{"formula": "In transport along the (101̄2)/[12̄10] symmetric tilt grain boundary in hexagonal close-packed Ru", "xc": "RPBE", "remark": "the same calculation in r2SCAN missed its lab check", "Em of the substitutional In–Ru vacancy pair along [12̄10] [eV]": 2.46, "Em of the substitutional In–Ru vacancy pair along [101̄1̄] [eV]": 3.11}